crystal, space group, functional, remark, mixing energy relative to CaO2 and CaS2 in the Immm structure [meV/atom]
orthorhombic CaSO, #44, MACE-MPA-0 (machine-learned potential), doubtful: it relaxed to a cell whose proportions differ from the given one's by over 8%, -143.6